We ran DFT (r2SCAN) on the (101) Hf2Ta2C3 surface [C2/m] and found that its work function Φ is 3.80 eV.
We ran perturbation theory (r2SCAN) on ordered GaSb0.5P0.5 [I-42d] and found that its clamped-ion permittivity ε∞ used for AMSET transport calculations is 12.2.
When the (10-12) Mn2Co3Si surface [P-3m1] is calculated with DFT (r2SCAN), the work function Φ is 4.58 eV.
We ran Boltzmann equation in the hybrid HSE06 on BaW4O12 [Im-3m] (temperature: 300) (remark: without scattering by electrons; metallic, and in good metals electrons carry most of the heat; the lattice part leaves out scattering by electrons, so may be too high) and found that its average lattice thermal conductivity at 300 K from the Boltzmann transport equation (HSE06) is 16.82 W/m-K, its lowest principal lattice thermal conductivity (LTC) at 300 K from an HSE06 phonon BTE calculation is 16.82 W/m-K and its κph anisotropy ratio (max/min, 300 K, HSE06-BTE) is 1.00.
When KBaCu2Te4 [I4mm] (wavelength: 633, thickness: 10) is calculated with DFT-PBEsol, the difference in reflectivity between polarization directions at a wavelength of 633 nm is 15 points and the color coordinate difference a* − b* is 20.2.
We ran DFT (r2SCAN) on NdFeCoSi2 [I-4m2] and found that its crystal density is 6.69 g/cm3, its formation energy with respect to competing phases is 18 meV atom⁻¹ and its electronic density of states at the Fermi level N(EF) is 0.49 per eV per atom.
When melilite-type Ba2MnSi2O7 is calculated with hybrid DFT (HSE06) (remark: with a line 95% as strong at 979 cm⁻¹), the position of the strongest IR peak (HSE06) is 894 cm⁻¹.
We ran DFT (r2SCAN) on Ca2Cu2Ga [Immm] and found that its K0 is 55 GPa.
When Y5Ti3N8 [R-3m] is calculated with phonons alone in r2SCAN, at 300 K, the r2SCAN electron mean free path at 300 K, including any spin-orbit correction is 3.5 nm and the electron-phonon resistivity ρe-ph at T = 300 K is 41.72 uOhm cm.
We ran r2SCAN+rVV10 on Cs2Bi8Se13 [P21/m] and found that its crystal density is 6.87 g/cm3, its formation energy with respect to competing phases is 2 meV atom⁻¹ and its cohesive energy Ec is 3.11 eV atom⁻¹.
When SrV2O5 [Pmmn] (temperature: 300, grain: 50, mass of: O, mass: 160.0) is calculated with Boltzmann equation in r2SCAN+U, with O's mass set to 160 (remark: without scattering by spins), the orientation-averaged phonon thermal conductivity at 300 K from the Boltzmann transport equation using r²SCAN+U and a modified mass for one element is 3.63 W/m-K, the largest principal value of the r2SCAN+U BTE lattice thermal conductivity tensor at 300 K after mass substitution on one element is 5.25 W/m-K, the lowest directional κL at 300 K (r2SCAN+U, phonon BTE, one element's mass altered) is 2.19 W/m-K, the lattice thermal conductivity anisotropy ratio κ_max/κ_min at 300 K (BTE, r2SCAN+U, one element's mass changed) is 2.39, the isotopically pure κ_lat at 300 K (orientational average, phonon BTE, r²SCAN+U, mass substitution on one element) is 3.64 W/m-K and the κL along a at 300 K (r2SCAN+U BTE, one element's mass changed) is 5.25 W/m-K.
We ran r2SCANh on Ba8Ti3Nb4O24 [P3m1] and found that its calculated min. direct gap is 3.36 eV, its calculated band gap including spin-orbit coupling is 3.35 eV, its crystal density is 6.08 g/cm3 and its formation energy with respect to competing phases is 20 meV atom⁻¹.
When Mn2Pt5Ga [Pbam] is calculated with DFT (r2SCAN) (remark: the magnetic order is undecided), the largest atomic magnetic moment is 4.10 Bohr magnetons, the spontaneous magnetization is 0.00 T, the absolute spin polarisation at the Fermi level is 0.00 % and the magnetic energy difference ΔE = E_other − EFM (lowest-energy other order) is -4 meV per magnetic atom.
We ran a switching path (energies and Berry phases in r2SCAN) on CdBeSe2 [Pna21] and found that its ideal switching field is 37.0 MV/cm.
When ScSbS3 [Pnma] is calculated with r2SCAN+rVV10 (remark: without LO-TO splitting), the highest-frequency Γ mode without LO–TO splitting is 368 cm⁻¹.
When the (105) Hf3GeO8 surface [I-42m] is calculated with r2SCAN+rVV10, the surface energy γ is 1.92 J/m².